First-principles data

AFQMC on cohesion (with the RPA's size correction) run on stannite-type ZnCu2SiTe4 finished: cohesive energy from auxiliary-field quantum Monte Carlo = 3.111 eV/atom, relative correlation contribution to the cohesive energy = 54 %
the RPA on formation and cohesion (on r2SCAN's orbitals) run on OsWTa2 (No. 225) finished: E_coh (RPA) = 8.63 eV/atom, RPA formation energy = -0.313 eV/atom
the RPA on formation and cohesion (on r2SCAN's orbitals) run on Sc2S3 (No. 167) finished: RPA formation energy = -2.15 eV/atom, E_coh (RPA) = 5.36 eV/atom; vs lab value: Sc2S3 (Fddd): formation enthalpy = -1171.5 kJ/mol (298 K), cohesive energy = 5.71 eV per atom (heats of formation)
r2SCAN+rVV10 run on TlBiSe2 (R-3m), (10-14) surface finished: surface energy = 0.38 J/m2
r²SCAN run on tetra-auricupride (AuCu) finished: total magnetic moment per atom = 0.00 Bohr magnetons per atom
r²SCAN run on SnAuY2 (No. 38) finished: theoretical E_gap = 0.00 eV
r²SCAN run on La3Nb2N6 (I4/mmm) finished: E_f = -1.56 eV/atom
HSE06 run on ZnCrO5P (No. 15) finished: theoretical E_gap = 4.23 eV
r²SCAN run on Sr3GeBr2 (No. 12) finished: E_f = -1.55 eV/atom
PBEsol run on A15 IrTi3 finished: elastic shear modulus = 12 GPa, elastic modulus (E) = 36 GPa
PBEsol run on Ni3MgSi2 (No. 194) finished: elastic shear modulus = 72 GPa, elastic modulus (E) = 185 GPa
r²SCAN run on Ba4MgC4N8F2 (No. 82) finished: E_f = -1.33 eV/atom
r²SCAN run on Ga2PtPdLa (No. 129), (104) slab finished: surface energy = 1.24 J/m2
r²SCAN run on Ru2Ba2O7 (No. 46), (101) slab (remark: may be polar) finished: surface energy = 0.64 J/m2
r²SCAN run on Hf3CuSi3 (C2/m) finished: E_f = -0.77 eV/atom
PBEsol+DMFT at 600 K with a fixed double counting, paramagnetic run on InZn2Ti2 (No. 65) finished: DMFT bandgap E_g in the PM phase = 0.0 eV, DMFT quasiparticle mass enhancement m*/m_b = 1.34, DMFT Sommerfeld coefficient per mole of formula units = 11.1 mJ/(mol K²), max. local √⟨m_z²⟩ (DMFT) = 1.75 μB, maximum persistent local magnetic moment along one axis in the paramagnetic state (DMFT) = 0.31 μB